Nd2ReC2 (neodymium rhenium carbide) [Pnma, orthorhombic] / r2SCAN / bare intraband plasma frequency ħω_p: 2.42 eV / lowest bare plasma energy over all polarisations: 1.95 eV / energy of the lowest-lying plasmon: 15.41 eV / solar-weighted absorptance of an optically thick sample: 53 % / light transmittance τv of a 10 nm layer: 31 % / width of the photon-energy range with hyperbolic dispersion: 0.00 eV
Y-Ta-Fe compound YTa2Fe3 [P4/mmm, tetragonal] / r2SCAN / formation energy per atom: 0.07 eV per atom